compound	space group	case	method	ΔEf [eV/atom]	experimental value
scandium(III) molybdate	P-421m	-	r2SCAN	-2.61	-
Pd11Se10	P4/mmm	-	PBEsol	-0.31	-
RbHf2ZrNbN5	R3m	-	r2SCAN	-1.53	-
La4Tl2O4Te3	I4/mmm	-	r2SCAN	-2.60	-
HgAg2GeTeS3	Cm	-	r2SCAN+rVV10	-0.22	-
Ga4As2S3	Cmc21	-	r2SCAN+rVV10	-0.63	-
AgCd11Zn4Te15Br	Cm	no spin	HSEsol	-0.53	-
AlNi7	Fm-3m	-	r2SCAN	-0.19	-
BiMg2O6As	Pnma	-	r2SCAN	-2.08	-
tellurium(VI) oxide	P63/mmc	-	r2SCAN	-0.93	TeO3 (R-3c): formation enthalpy = -0.902 eV/atom (298 K)
In2Mg3P4	P-42c	-	r2SCAN	-0.49	-
scandium sesquitelluride	C2/m	no spin	r2SCAN+rVV10	-1.40	-